First-principles data

| compound | symmetry | system | functional | remark | average nearest-neighbor distance [Å] | vertical distance between the film's topmost and bottommost nuclei [Å] | minimum nearest-neighbour distance [Å] |
|---|---|---|---|---|---|---|---|
| SrTaIr | P4/nmm | (100) surface, 6.8 Å film | r²SCAN | - | 2.810 | 4.821 | 2.442 |
| cubic tin platinum germanide SnPtGe (110) | F$\bar{4}$3m, cubic | 4.4 Å thick film | r²SCAN | - | 2.534 | 3.088 | 2.423 |
| monoclinic indium aluminum phosphide In$_3$Al$_2$P$_5$ (100) | C2/m, monoclinic | 16.2 Å thick film | GGA-PBEsol | - | 2.508 | 15.33 | 2.286 |
| orthorhombic potassium indium selenide KInSe (110) | Cmcm, orthorhombic | 11.8 Å thick film | r²SCAN | - | 2.818 | 10.49 | 2.524 |
| Hf2TaMoSi2 | Pmc21 | (010) surface, 16.5 Å film | r²SCAN | - | 2.600 | 14.85 | 2.517 |
| MoCuO$_4$-III (100) | - | 13.9 Å thick film | r²SCAN | not the ground state | 1.800 | 14.55 | 1.706 |
| rhombohedral Pt-Pd-Ni compound Pt$_2$PdNi$_4$ (11$\bar{2}$0) | R3m, rhombohedral | 5.3 Å thick film | r²SCAN | - | 2.458 | 4.096 | 2.355 |
| tetragonal barium oxide Ba$_2$O (100) | P4/nmm, tetragonal | 7.6 Å thick film | r²SCAN | - | 2.493 | 5.307 | 2.373 |
| tetragonal Mo-Rh-Ni compound Mo$_2$RhNi (100) | I4/mmm, tetragonal | 7.5 Å thick film | r²SCAN | - | 2.551 | 5.516 | 2.535 |
| rhombohedral manganese mercury selenide MnHgSe$_2$ (11$\bar{2}$0) | R$\bar{3}$m, rhombohedral | 6.7 Å thick film | r²SCAN | - | 2.569 | 5.688 | 2.360 |
| tetragonal La-Rh-In compound LaRh$_4$In$_6$ (100) | I$\bar{4}$2m, tetragonal | 10.3 Å thick film | r²SCAN | - | 2.681 | 9.180 | 2.590 |
| hexagonal molybdenum germanide MoGe$_2$ (0001) | P6$_2$22, hexagonal | 13.5 Å thick film | r²SCAN | - | 2.552 | 11.52 | 2.471 |